DFT results

GGA-PBE predicts that KLaPdO3 [C2/m] (+1.6% biaxial strain in the (010) plane) has a longest distance from Pd to its first shell of neighbours of 2.109 Å and a strain normal to the (010) plane of -0.606 %.

GGA-PBE gives orthorhombic VNbO4 (vanadium niobium oxide) [Cmmm] a net magnetic moment of 0.30 μB/atom.

rev-vdW-DF2 gives rhombohedral Sc2O3 (scandium oxide) [R-3c] (-3% uniaxial deformation along [1-100], cell otherwise fixed) a calculated smallest direct gap of 4.328 eV. In the lab, unstrained Sc2O3 (cubic, Ia-3) shows a band gap of 6.0 eV.

PET-MAD-S 1.6 (machine-learned potential) gives Ti2SiGe [C2/m] (+2% biaxial strain in the (001) plane) (remark: without LO-TO splitting) a highest zone-center phonon frequency of 330 cm-1.